Formula; System; Functional; Remark; Relaxation volume at charge +1, Fermi level at the top of the valence band [Å³]; Relaxation volume (charge state +1, electron reservoir at the CBM) [Å³]
alpha-Al2O3; pair made of a hafnium-for-aluminum substitution and a hafnium-for-aluminum substitution (HfAl–HfAl), most stable geometry for each charge state; r2SCAN meta-GGA; not checked against measurements; 21.1; 29.1
rhombohedral perovskite LaAlO3; pair made of a calcium-for-lanthanum substitution and a calcium-for-lanthanum substitution (CaLa–CaLa), most stable geometry for each charge state; DD-r²SCAN; "rough, as the host's stress is far from linear; not checked against measurements"; -2.8; -4.1